Computed values

## Si adatom on Ir(100), silicon in the energetically favored site, area density 1.7 nm⁻²
rev-vdW-DF2 results
remark: the real surface reconstructs, unlike this one
height of Si above the clean surface's top atoms: 1.43 Å
distance from Si to the nearest Ir: 2.41 Å
Bader charge of Si: 0.87 e

## Si in place of one Rh atom 4.3 Å below the Rh(111) surface
rev-vdW-DF2 results
height of Si above the clean surface's top atoms: -4.36 Å
displacement of Si from the lattice site: 0.02 Å
distance from Si to the nearest Rh: 2.66 Å
Bader charge of Si: 0.68 e
largest displacement of a host atom: 0.03 Å